Computed values

DFT-PBEsol predicts that D022 titanium trialuminide (I4/mmm, No. 139) has a lattice constant a of 3.817 Å and a lattice constant c of 8.556 Å. Experimentally, it has a = 3.85, c = 8.6 Å (TiAl3 type (DO22)).

PBE+D3 predicts that LaOs4Sb12 (Im-3, No. 204) has a magnetic moment of 0.00 μB/atom.

r2SCAN+rVV10, Reuss's bound at 300 K predicts that NaCl-type tin(II) telluride has a bulk modulus of 43 GPa. Experiment gives it a bulk modulus of 43.3 GPa (cubic, single crystal, 250 K, from single-crystal elastic constants).

DFT-PBE predicts that B2 thallium(I) bromide has a bulk modulus of 20 GPa. Measurements on it find a bulk modulus of 21.6 GPa.